First-principles data

formula	space group	case	method	surface energy [J/m2]
BaSnS3	Pnma	(001) surface, 21.8 Å film	r²SCAN	0.62
Ba$_3$CaMg$_2$	P4/mmm, no. 123	(1 0 1) slab, slab thickness = 8.2 Å	r²SCAN	0.46